We ran r2SCAN on hexagonal diamond Si (P6$_3$/mmc) and found that its Voigt–Reuss–Hill shear modulus is 68.49 GPa, its Hill-averaged Young's modulus is 166.5 GPa, its single-crystal elastic constant C11 is 200.4 GPa, its single-crystal elastic constant C12 is 53.15 GPa, its single-crystal elastic constant C13 is 35.42 GPa and its single-crystal elastic constant C33 is 228.6 GPa. Measurements on Si (Fd-3m) find a shear modulus of 66.2 GPa. Measurements on Si (diamond, Fd-3m) find a Young's modulus of 169 GPa (298 K, in the (111) plane). When IrSiSe (P21/c) is calculated with PBEsol, the Voigt–Reuss–Hill shear modulus is 91.63 GPa, the Hill-averaged Young's modulus is 231.2 GPa, the ν$_{VRH}$ is 0.262, the speed of sound (longitudinal, polycrystalline) is 5.403 km/s and the polycrystalline shear wave velocity is 3.070 km/s. When GaZn$_2$Zr (I4/mmm) is calculated with PET-OMAD-S (machine-learned potential), the Voigt–Reuss–Hill shear modulus is 25.83 GPa, the Hill-averaged Young's modulus is 70.94 GPa, the single-crystal elastic constant C11 is 140.8 GPa, the single-crystal elastic constant C12 is 88.17 GPa, the single-crystal elastic constant C13 is 79.91 GPa and the single-crystal elastic constant C33 is 93.41 GPa. When Ga$_3$CdCa (I$\bar{4}$m2) is calculated with PET-MAD-S 1.6 (machine-learned potential), the Voigt–Reuss–Hill shear modulus is 28.55 GPa, the Hill-averaged Young's modulus is 73.02 GPa, the single-crystal elastic constant C11 is 90.67 GPa, the single-crystal elastic constant C12 is 33.03 GPa, the single-crystal elastic constant C13 is 34.20 GPa and the single-crystal elastic constant C33 is 113.8 GPa.